{"compound": "hydroxylated bixbyite In2O3(111), with 3.4 bridging OH per nm²", "system": "reaction OH* + CF3COOH → O2CCF3* + H2O (surface group's replacement), 1.78 nm² cell", "method": "r2SCAN+rVV10", "remark": "the product isn't quite the equation's", "In-O internuclear distance across the new bond in the optimized product structure [Å]": 2.30}